First-principles data

| crystal | space group | case | method | cleavage energy [J/m2] |
|---|---|---|---|---|
| rhombohedral MoAsI | R3m | 2D sheet, 5 layers | PBE+D3(BJ) | 1.2 |
| alpha-GeSe | - | 2D sheet, 2 layers | rev-vdW-DF2 | 0.5 |
| monoclinic ScTaS6 | Pm | 2D sheet, 1 layer | LDA | 0.3 |
| hexagonal BN | P-6m2 | 2D sheet, 1 layer | LDA | 0.2 |
| monoclinic HfSnS3Se | Cm | 2D sheet, 2 layers | LDA | 0.2 |
| Sb4SSe3Te2 | Cm | sheet, 2 layers | r2SCAN+D3(BJ) | 0.4 |
| trigonal NbSSe | P-3m1 | 2D sheet, 1 layer | PBE+D3(BJ) | 0.5 |
| orthorhombic BiIr2NbS8 | Pmn21 | 2D sheet, 1 layer | r2SCAN+D3(BJ) | 0.4 |
| tetragonal CuSnO2 | P4mm | 2D sheet, 3 layers | LDA | 0.2 |
| Hf2SnS3Se3 | Cm | sheet, 2 layers | PBE+D3(BJ) | 0.4 |
| monoclinic Hf3ZrS5Se3 | Pm | 2D sheet, 2 layers | PBE+D3(BJ) | 0.4 |
| monoclinic TaSnS4 | P2/m | 2D sheet, 2 layers | LDA | 0.2 |
| tungstenite (WS2) | P63/mmc | 2D sheet, 1 layer | LDA | 0.3 |
| GeAsSe | Pnna | sheet, 2 layers | PET-OMAD-S+D3(BJ) (machine-learned potential) | 0.6 |
| Sb2S3 | C2/m | sheet, 2 layers | SevenNet-0+D3(BJ) (machine-learned potential) | 0.4 |
| BiSc3SeTe5 | Cm | sheet, 2 layers | PET-OMAD-S+D3(BJ) (machine-learned potential) | 0.8 |